Calculations on Al$_{2}$IrO$_{6}$ [P4$_{2}$/mnm, tetragonal] with HSE06 yield a calculated smallest valence-to-conduction band separation at the same k-point of 1.12 eV.

Calculations on zinc blende palladium monohydride with r2SCAN+rVV10 yield a net magnetic moment μ of 0.0 μ_B/atom.

With G0W0@r2SCAN, we obtain for PbHg$_{2}$F$_{6}$ [Cmce, orthorhombic] a smallest direct energy gap from single-shot GW with r²SCAN orbitals and eigenvalues of 3.75 eV and a minimum direct gap minus fundamental gap from G0W0 on top of r2SCAN of 0.00 eV.

With r²SCAN, we obtain for PaBC [Cmcm] a formation energy per atom of -0.7 eV/atom.

Calculations on NiV$_{2}$O$_{5}$ [C2/c, monoclinic] with r2SCAN+U yield a formation energy per atom of -2.1 eV/atom.

Calculations on YThAu$_{2}$AlSn [P$\bar{4}$m2, tetragonal] with HSEsol yield a calculated VBM–CBM gap of 0.4 eV.

With r²SCAN, we obtain for Gd$_{4}$O$_{5}$ [Iba2, orthorhombic] a volume of 18 Å^3/atom.

With r2SCAN+DMFT at 600 K with a fixed double counting, paramagnetic, we obtain for Co$_{3}$MoN$_{4}$ [P$\bar{4}$3m, cubic] (double counting: fixed, bands: r2scan, kelvin: 600) a largest DMFT instantaneous on-site magnetic moment (z component) of 1.70 μB.

Calculations on VAuSb [P4/nmm] with r2SCAN+rVV10 yield a crystal density of 10.66 g/cm^3, a cohesive energy per atom of 4.03 eV/atom and a density of states at the Fermi energy of 0.559 per eV per atom.

With r2SCAN+rVV10, we obtain for the (11-20) surface of gamma-In2Se3 [P61] a surface formation energy of 0.5 J/m².

With r²SCAN, we obtain for YCr$_{2}$Se$_{4}$ [I4$_{1}$/amd, tetragonal] a formation energy per atom of -1.2 eV/atom.

With r2SCAN+rVV10, we obtain for MgSiTeO$_{5}$ [P$\bar{1}$, triclinic] a volume of 13 Å^3/atom.

With r²SCAN, we obtain for NiPd$_{6}$Sb [P4/nmm, tetragonal] a volume of 15 Å^3/atom.

With r2SCAN+U, we obtain for Fe$_{17}$Ti$_{7}$O$_{32}$ [P1, triclinic] a calculated VBM–CBM gap of 1.0 eV.

With r2SCAN+U, we obtain for Fe2In3VO9 [P63mc] a volume of 12 Å^3/atom.

With r²SCAN, we obtain for W$_{4}$Al [R$\bar{3}$m, rhombohedral] a net magnetic moment μ of 0.0 μ_B/atom.